clean α-Al2O3(0001) surface, surface O atom (bonded to 3 Al, and to Mg of the adsorbate; 0.1 Å below the adsorbate-free surface's top heavy atom; one of 3 alike) beside intact adsorbed MgCp2, θ = 0.73 nm⁻² by PBEsol ΔSCF on r2SCAN+rVV10 geometries (remark: its lab check passed, but had no case like this; partly dissociated, with a bond stretched by over 18%) → O 1s XPS binding energy referred to the vacuum level of the surface before adsorption and calibrated to a single measured peak 535.70 eV, O 1s BE shift from the substrate signal 0.23 eV
bare Ru(0001) surface, O atom (bonded to C, and to Ru of the surface; one of 3 alike) of intact adsorbed tricarbonyl(2,3-dimethylbutadiene)ruthenium, θ = 0.99 nm⁻² by r2SCAN ΔSCF on r2SCAN+rVV10 geometries (remark: its lab check passed, but had no case like this; at best metastable, as a reacted form is lower) → O 1s BE (vs. EF, one-point calibration to experiment) 530.90 eV
α-cristobalite SiO2(101) surface with 4.9 single silanol groups per nm², surface O atom (bonded to Si, and to Zr of the adsorbate; 0.2 Å below the adsorbate-free surface's top heavy atom) beside the adsorbed product of the step O-H* + ZrCp(NMe2)3 → O-Zr(C5H5)(NMe2)2* + HNMe2, θ = 0.61 nm⁻² by r2SCAN ΔSCF on r2SCAN+rVV10 geometries (remark: its lab check passed, but had no case like this; the product may have lower forms) → O 1s XPS binding energy referred to the vacuum level of the surface before adsorption and calibrated to a single measured peak 536.39 eV, O 1s BE shift from the substrate signal -1.58 eV, initial-state O 1s chemical shift referenced to the substrate signal -0.77 eV, ΔBE_final(O 1s) vs. substrate peak -0.81 eV
clean amorphous InGaZnO4, O atom (bonded to C) of intact adsorbed CoCp(CO)2, θ = 0.86 nm⁻² by HSE06 ΔSCF on r2SCAN+rVV10 geometries (remark: its lab check passed, but had no case like this; one small patch, and a learned potential made the glass; a bond of the surface opens) → O 1s XPS binding energy referred to the vacuum level of the surface before adsorption and calibrated to a single measured peak 539.38 eV, O 1s BE shift from the substrate signal 3.33 eV
fluorinated monoclinic HfO2(001), with 7.6 bridging F per nm², surface O atom (bonded to 2 Hf, and to Hf of the adsorbate; 0.2 Å below the adsorbate-free surface's top heavy atom) beside intact adsorbed HfCl4, coverage 0.95 per nm² by HSE06 ΔSCF on r2SCAN+rVV10 geometries (remark: its lab check passed, but had no case like this; one of several forms of this termination; the surface is metastable, as it has a lower form) → O 1s XPS binding energy referred to the vacuum level of the surface before adsorption and calibrated to a single measured peak 536.61 eV, O 1s BE shift from the substrate signal 0.13 eV
bare Pt(111) surface, O atom (in C8H10O2Ru; bonded to C; one of 2 alike) of the adsorbed product of the step Ru(dmbd)(CO)3 → Ru(dmbd)(CO)2* + CO* (dmbd = 2,3-dimethylbutadiene), θ = 0.94 nm⁻² by r2SCAN ΔSCF on r2SCAN+rVV10 geometries (remark: its lab check passed, but had no case like this; the program warned about the relaxation's electronic state; the product may have lower forms) → O 1s BE (vs. EF, one-point calibration to experiment) 531.04 eV
Mo(110) with one threefold-site O atom per two top-layer Mo atoms (2×1 periodicity), O atom (bonded to S, and to Mo of the surface) of intact adsorbed MeSO3H, θ = 0.89 nm⁻² by RPBE ΔSCF on r2SCAN+rVV10 geometries (remark: its lab check passed, but had no case like this; at best metastable, as a reacted form is lower) → O 1s BE (vs. EF, one-point calibration to experiment) 532.18 eV
m-HfO2(010) with TiN(001) top and bottom electrodes and 7.5 additional O atoms per nm², O atom (bonded to 2 Ti at 1.93 to 2.14 Å and 2 Hf at 2.13 to 2.46 Å; 4.6 Å from the defect's centre; 1.9 Å into the monoclinic HfO2(010) from the electrode's outer plane) at an O vacancy (2.1 Å into the monoclinic HfO2(010) from the electrode's outer plane) in a stack by PBEsol ΔSCF on r2SCAN geometries (remark: atoms' shifts narrowly missed their lab check; one small model of the interface; includes a wider rearrangement of the stack; the oxide's binding energies are probably too high) → O 1s BE (vs. EF, calibrated to one measured line) 530.43 eV
gaseous tetrahydrofuran (THF), O atom (bonded to 2 C), isolated gas-phase molecule by PBEsol ΔSCF on r2SCAN+rVV10 geometries → O 1s BE (vs. E_vac, one-point calibration to experiment) 538.11 eV, XPS chemical shift of O 1s vs. O bonded to 2 H in H2O(g) -1.79 eV
a-Ta2O5 functionalized with OH at 4.7 groups/nm², surface O atom (bonded to 2 Ta, and to Ti of the adsorbate; 2.6 Å below the adsorbate-free surface's top heavy atom) beside the adsorbed product of the step O-H* + Ti(NMe2)4 → O-Ti(NMe2)3* + HNMe2, θ = 0.79 nm⁻² by HSE06 ΔSCF on r2SCAN+rVV10 geometries (remark: its lab check passed, but had no case like this; one small patch, and a learned potential made the glass; the surface is metastable, as it has a lower form; the product may have lower forms) → O 1s XPS binding energy referred to the vacuum level of the surface before adsorption and calibrated to a single measured peak 535.42 eV, O 1s BE shift from the substrate signal 0.10 eV
Ir(111), with a quarter layer of O in fcc hollows (2×2), O atom (bonded to N) of intact adsorbed NO, coverage 0.98 per nm² by r2SCAN ΔSCF on r2SCAN+rVV10 geometries → O 1s BE (vs. EF, one-point calibration to experiment) 532.77 eV
W(110)/a-Al2O3/W(110) MIM structure with 6.2 added oxygen atoms per nm², added O atom (bonded to 6 W at 1.95 to 2.63 Å; 3.3 Å into the electrode from the electrode's outer plane) at interstitial O (3.3 Å into the electrode from the electrode's outer plane) in a stack by PBEsol ΔSCF on r2SCAN geometries (remark: atoms' shifts narrowly missed their lab check; one small model of the interface; the stack has a lower, rebuilt form) → O 1s BE (vs. EF, calibrated to one measured line) 532.40 eV